{"compound": "reaction Ni(CH2CHCH2)(Cp)* → Ni(CH2CHCH)(Cp)* + H* on Si-terminated NiSi2(111) precovered with 7.8 Cl per nm²", "system": "1.15 nm² cell", "method": "RPBE//rev-vdW-DF2", "remark": "the surface itself rearranges; the layer rearranges into a higher form than its reference, and a lower one may exist", "energy barrier for the surface reaction from the adsorbed initial state [eV]": 3.32, "energy of the activated complex relative to the reactant in the gas phase [eV]": 3.30}
{"compound": "wurtzite AlN", "space_group": "P63mc", "system": "Tc on Al's site, charge -1, spin 5/2, about C3v symmetry, nucleus: Al with 4 N at 1.89 Å, 5.05 Å from the atom with the most spin", "method": "HSE06", "e²qQ/h of ²⁷Al [MHz]": 0.75, "EFG asymmetry parameter η": 0.00, "atomic spin population (Voronoi partitioning) [electrons]": 0.005, "l = 0 projected spin population in the atom's PAW sphere [electrons]": 0.002, "p contribution to the site's PAW-sphere spin magnetisation [electrons]": 0.002}
{"compound": "a-InGaZnO (In:Ga:Zn = 2:1:3)", "system": "Zn atom (bonded to 5 O; 3.27 Å from the defect) at an O vacancy holding one H (charge -1; as H on metal; the missing O was bonded to 2 In and 1 Ga; nearest metals Ga at 2.0 Å, In at 2.4 Å, In at 2.4 Å, Zn at 3.1 Å and Ga at 3.1 Å)", "method": "r2SCAN", "remark": "such values missed their lab check; a learned potential made the glass; it may ionize in a larger cell; metals trap two of the electrons, and in HSE06 such forms are almost never as stable as charge +1; includes a lasting rearrangement of the glass", "⁶⁷Zn NMR quadrupolar coupling parameter C_Q [MHz]": 19.7, "EFG asymmetry parameter η": 0.50}
{"compound": "polar orthorhombic (Pca21) Hf0.5Zr0.5O2 with Er on 6.25% of the cation sites and compensating vacancies on 1.56% of the O sites", "system": "(001) film at 0% biaxial strain, one quasi-random Hf15Zr15Er2O63 cell, uniform polarization reversal through the tetragonal structure", "method": "r2SCAN+rVV10", "remark": "this method missed its lab check; real films switch at far lower fields", "intrinsic coercive field for forward switching, from the steepest slope of the energy path [MV/cm]": 10.9, "theoretical intrinsic coercivity from the steepest slope of the polarization-reversal path, backward [MV/cm]": 8.4}
{"compound": "amorphous form of Ga2O3", "system": "Ga atom (bonded to 5 O at 1.88 to 1.96 Å), defect-free, quenched sample 6", "method": "r2SCAN with semicore states", "remark": "such values missed their lab check; a learned potential made the glass", "NQCC C_Q for Ga-71 [MHz]": 21.0}
{"compound": "IrAl", "space_group": "No. 221", "system": "yttrium diffusion via vacancies, on Ir's site, paired with a vacancy of Ir", "method": "RPBE on r2SCAN geometries", "remark": "the same calculation in r2SCAN missed its lab check; may not be converged with the cell's size; an upper bound", "diffusion activation energy at constant vacancy concentration [eV]": 3.36}
{"compound": "fluorinated monoclinic HfO2(-111), with 18.3 F per nm²", "system": "reaction Hf* + F* + CH3OH(g) → Hf(OCH3)* + HF(g) at a top Hf atom (originally bonded to 6 F; already out on the surface, 6.3 Å from its lattice site), in a rebuilt form of the surface, 1.31 nm² cell", "method": "rev-vdW-DF2//r2SCAN+rVV10", "remark": "not checked against measurements; includes a rearrangement of the surface; the surface has many rebuilt forms, and lower ones may exist; the surface is metastable, as it has a lower form", "ΔE of ligand uptake [eV]": 0.25}
{"compound": "wurtzite AlN doped with Mg on 18.8% of cation sites and charge-compensated by vacancies on 6.25% of the N sites", "system": "stress-free, one quasi-random Al39Mg9N45 cell, lowest unconstrained path found for polarization reversal in 48 formula units", "method": "r2SCAN+rVV10", "remark": "not checked against measurements", "transition-state energy for polarization switching, relative to the initial polar state [meV per formula unit]": 70.1}
{"compound": "vacancy-compensated, anion-doped Pca2₁ Hf0.5Zr0.5O2 with C on 1.56% of anion sites and 1.56% of O sites empty", "system": "stress-free, one quasi-random Hf16Zr16CO62 cell, single domain, axis 1 the long one and 3 along the polarization as counted from fluorite", "method": "HSE06", "remark": "not checked against measurements", "elastic stiffness coefficient c11 (Voigt notation) [GPa]": 354, "elastic stiffness coefficient c22 (Voigt notation) [GPa]": 421, "elastic stiffness coefficient c33 (Voigt notation) [GPa]": 420, "elastic stiffness coefficient c23 (Voigt notation) [GPa]": 137, "elastic stiffness coefficient c13 (Voigt notation) [GPa]": 107, "elastic stiffness coefficient c12 (Voigt notation) [GPa]": 138}
{"compound": "zinc-blende CdTe", "space_group": "F-43m", "system": "Nb on Cd's site, net spin 1 μB at charge +2 and 2 μB at charge +1", "method": "HISS", "remark": "such values missed their lab check", "PL band width W(0 K) for electron capture by the +2 state [eV]": 0.17}
{"compound": "reaction HfH(NH2)(Cp)* → Hf(NH2)(Cp)* + H* on Hf/N-terminated HfN(100)", "method": "harmonic transition-state theory on RPBE//rev-vdW-DF2", "log10 of the forward rate constant in s⁻¹ at 200 °C": 2.8, "log10 of the forward rate constant in s⁻¹ at 300 °C": 4.6, "log10 of the forward rate constant in s⁻¹ at 400 °C": 5.9, "base-10 logarithm of the per-site reverse rate constant in s⁻¹ at 300 °C and unit coverages": 8.6}
{"compound": "ordinary Si-Si bond with an additional hydrogen atom close to the interface between SiO2 and Si0.5Ge0.5(001) coherently strained to Si", "system": "1.6 Å into the Si0.5Ge0.5 from interface 1", "method": "HISS", "remark": "one site in one model; not checked against measurements", "ΔE(passivation) with H2 molecules as the source or sink of atoms, for ε_F at midgap in Si0.5Ge0.5 (negative values exothermic) [eV]": 1.27}
{"compound": "wurtzite gallium(III) nitride", "system": "P_{N}–B_{Ga} complex, charge 0, Cs symmetry, local vibrational mode: the highest of 7", "method": "r2SCAN", "harmonic vibrational frequency [cm^-1]": 838, "harmonic local-mode frequency with boron-10 substituted for the defect's boron-11 atom [cm^-1]": 867}
{"compound": "a-SiO2 with a low mass density", "system": "one NO molecule, at one cell's lowest site, centred 3.17 Å from the nearest atom of the undisturbed glass, closest contact N to O 2.97 Å, at rest", "method": "r2SCAN+rVV10", "remark": "the glass is a bond-switching model; the search can miss sites where the gas takes an electron or reacts", "harmonic wavenumber ν̃ of the highest-frequency guest mode in a rigid glass matrix [cm^-1]": 2000, "2nd highest harmonic eigenfrequency of the guest with the glass immobilised [cm^-1]": 110, "harmonic wavenumber ν̃ of the 3rd highest guest mode in a rigid glass matrix [cm^-1]": 70, "4th highest harmonic normal-mode frequency of the gas species with the glass network fixed [cm^-1]": 60, "5th highest harmonic normal-mode frequency of the gas species with the glass network fixed [cm^-1]": 40}
{"compound": "TiC", "space_group": "Fm-3m", "system": "Os migration by the vacancy mechanism, on Ti's site, paired with a vacancy of Ti", "method": "RPBE on r2SCAN geometries", "remark": "not checked against measurements; a lower path may be missing; activation energies built on it missed their lab check", "migration energy for three-dimensional diffusion [eV]": 5.83, "maximum saddle-point energy of the dopant-moving jumps, with the lowest dopant–vacancy pair as zero [eV]": 5.83}
{"compound": "one additional Ir atom in an sp²-bonded amorphous BN network", "system": "charge 0, mean over cells' lowest sites", "method": "r2SCAN", "remark": "not checked against measurements; the glass is a bond-switching model; the guest binds to a flaw of the glass in some cells; the glass settled further in some cells", "solution energy with respect to elemental bulk Ir [eV]": 2.35, "formation energy with μ_Ir set to the energy of an isolated Ir atom [eV]": -4.76}
{"compound": "gaseous LaCl3(PH3)", "system": "name: trichloro(phosphine)lanthanum", "method": "G0W0@ωB97X-D3(BJ)//ωB97X-D3(BJ)", "remark": "not checked against measurements", "E_B of occupied level 7 (numbered from the HOMO, degenerate levels grouped) [eV]": 22.9, "E_B of occupied level 8 (numbered from the HOMO, degenerate levels grouped) [eV]": 23.4, "E_B of occupied level 9 (numbered from the HOMO, degenerate levels grouped) [eV]": 26.7, "E_B of occupied level 10 (numbered from the HOMO, degenerate levels grouped) [eV]": 26.9}
{"compound": "the gas-phase protolysis Mo(CH3O)2F4 + CH3OH → Mo(CH3O)3F3 + HF", "method": "PBE0-D3(BJ)//ωB97X-D3(BJ)", "remark": "the same calculation in ωB97M-V missed its lab check on activation energies", "enthalpy of activation at 298 K (singlet pathway, from separated reactants) [kJ mol⁻¹]": 40.8}
{"compound": "wet-etch step in which HF in water breaks the Si-O bond of the SiO2 cluster model Si(OH)2F-OSi(OH)3", "system": "1 further explicit water, etchant at 1 mol/L, associative path", "method": "PBE0-D3(BJ)/SMD//B3LYP-D4", "remark": "this method missed its lab check", "ΔG of the reactant complex vs. separated reactants (25 °C) [kJ mol⁻¹]": 16.6, "Gibbs free energy of the first transition state (Si-F bond formation and H transfer) relative to the separated reactants at 25 °C [kJ mol⁻¹]": 46.4, "ΔG for forming the first intermediate, an adduct, from the separate reactants at 25 °C [kJ mol⁻¹]": 35.1, "Gibbs free energy of the second intermediate (adduct) relative to the separated reactants at 25 °C [kJ mol⁻¹]": 21.6, "G_rel of the 3rd TS (2 H transfers, T = 25 °C, separated reactants as reference) [kJ mol⁻¹]": 56.2, "Gibbs free energy change for forming the third intermediate (adduct) from the isolated reactants at 25 °C [kJ mol⁻¹]": 37.6}
{"compound": "the gas-phase protolysis BCl2I + HI → BClI2 + HCl", "method": "transition-state theory with Eckart tunneling on ωB97M-V//ωB97X-D3(BJ)", "remark": "this method missed its lab check on rates", "log10 of the per-collision reaction probability at 100 °C in the high-pressure limit": -18.7, "log10 of the per-collision reaction probability at 200 °C in the high-pressure limit": -15.6, "log10 of the per-collision reaction probability at 300 °C in the high-pressure limit": -13.4, "log10 of the per-collision reaction probability at 400 °C in the high-pressure limit": -11.9}
{"compound": "gaseous Cu(thd)2⁺", "system": "triplet, cation of: bis(2,2,6,6-tetramethyl-3,5-heptanedionato)copper", "method": "r2SCAN-D4//ωB97X-D3(BJ)", "remark": "the singlet is spin-contaminated, so the true gap is probably about twice this; a ground state's spin is unsure", "singlet energy relative to the triplet (without ZPE) [eV]": 0.00}
{"compound": "amorphous In-Ga-Zn oxide (In:Ga:Zn = 3:2:1)", "system": "O atom (bonded to 2 In and 1 Ga; 2.99 Å from the defect) at an O vacancy (charge 0; the missing O was bonded to 2 In and 1 Ga; nearest metals In at 1.7 Å, In at 1.9 Å, Ga at 2.6 Å, Ga at 3.1 Å and Ga at 3.4 Å)", "method": "r2SCAN", "remark": "such values missed their lab check; a learned potential made the glass", "C_Q(¹⁷O) [MHz]": 4.83, "EFG asymmetry parameter η": 0.56}
{"compound": "amorphous oxide of In and Ga in the atomic ratio 2:1", "system": "In atom (bonded to 5 O; to 6 O without the defect; 3.92 Å from the defect) at an O vacancy (charge 0; the missing O was bonded to 2 In and 2 Ga; nearest metals In at 1.8 Å, Ga at 1.8 Å, In at 2.1 Å, Ga at 2.3 Å and Ga at 3.7 Å)", "method": "HSE06 on r2SCAN geometries", "remark": "such values missed their lab check, which had only other elements; a learned potential made the glass", "indium-115 quadrupolar coupling C_Q [MHz]": 388}
{"compound": "hydroxyl-bearing (111) face of In2O3 (bixbyite structure) with 3.4 OH per nm² in bridging sites", "system": "band of the antisymmetric Hf-Cl stretch of Cl bonded to Hf (mixed with the antisymmetric In-O stretch of O bonded to Hf and three In; the higher in wavenumber of 2 such; one mode per cell) at the reacting site after the step O-H* + HfCl4 → O-HfCl3* + HCl, 1.8 nm² cell", "method": "rev-vdW-DF2", "remark": "such values missed their lab check in r2SCAN+rVV10; noisy force constants; the product may have lower forms; less sure, as it couples to atoms that were held", "harmonic frequency [cm^-1]": 360}